{"compound": "bare monoclinic-phase HfO2 (001) substrate", "system": "surface Hf atom (bonded to 5 O and H; 0.9 Å below the adsorbate-free surface's top heavy atom; one of 2 alike) beside reacted GeH4 (split into GeH3 (on O) and H (on Hf)), adsorbate coverage of 0.95 per nm²", "method": "r2SCAN ΔSCF on r2SCAN+rVV10 geometries", "remark": "its lab check passed, but had no case like this; the surface is metastable, as it has a lower form; other products may be lower; less sure for a transition metal in a compound", "Hf 4f7/2 binding energy shift relative to the substrate peak [eV]": -0.01, "initial-state contribution to the Hf 4f7/2 core-level shift relative to the substrate peak [eV]": -0.13, "core-hole screening contribution to the Hf 4f7/2 BE shift relative to the substrate signal [eV]": 0.12}